At the OFR2 level, a neutral Ti vacancy defect (VTi) (next to 3 C and 3 N) in Ti8C4N3O [No. 166] (32 atoms per supercell, pure elements as reference) (remark: doubtful: it includes the strain energy of another functional's geometry) shows a formation energy E_f of 5.86 eV. At the PBEsol level, the (010) surface plane of Ba2Au6AgZn [No. 12] (6.9 Å slab) shows a ⟨d_NN⟩ of 2.670 angstrom, a film thickness (nucleus to nucleus) of 6.332 angstrom and a shortest interatomic distance d_min of 2.500 angstrom. According to HSE06, the (10-10) surface plane of Ta3V3Rh2 [No. 155] (6.0 Å slab) (remark: doubtful: it includes the strain energy of another functional's geometry) has a surface energy of 3.08 J/m2. According to AM05, a neutral Ru-on-Si antisite (RuSi) (11-fold site) in Ru2Ni5Ge2Si2 [No. 156] (cell size N_atoms = 33) has an electronic DOS in a window of about ±0.4 eV centered on the Fermi energy of 0.702 states/eV per atom. According to HSE06, SnPbTi2O6 [No. 107] has a median photon energy hν for optical transitions of 7.829 eV and an enthalpy of mixing ΔH_mix from the P4mm end members PbTiO3 and SnTiO3 of -3.828 meV atom⁻¹. At the PBEsol level, NaMgSb [P4/nmm] shows a calculated largest gap near E_F of 1.021 eV and a calculated occupied-unoccupied gap of 1.021 eV. According to MS2, W4Ta7Mo5 [No. 215] has an electronic DOS in a window of about ±0.4 eV centered on the Fermi energy of 0.620 states/eV per atom and an enthalpy of mixing ΔH_mix from the Fm-3m end members WMo3 and WTa3 of -120.1 meV atom⁻¹. At the r2SCAN level, a (110) film of Sc2PtPd (ca. 9 Å thick, outermost palladium exchanged for nickel) shows an electron work function of 3.57 eV.